low-density non-crystalline InGaZnO4 (mass density 5.53 g/cm³), Ga atom (bonded to 4 O at 1.84 to 1.89 Å), quenched structure 4, no defects; LAK on r²SCAN geometries (remark: such values missed their lab check; a learned potential made the glass); quadrupole coupling C_Q of ⁷¹Ga 14.6 MHz
a-InGaZnO (In:Ga:Zn = 2:2:1), Ga atom (bonded to 4 O at 1.83 to 1.86 Å) (the 3rd highest in coupling of 3 such), quenched structure 8, no defects; HSE06 on r²SCAN geometries (remark: such values missed their lab check; a learned potential made the glass); quadrupole coupling C_Q of ⁷¹Ga -10.1 MHz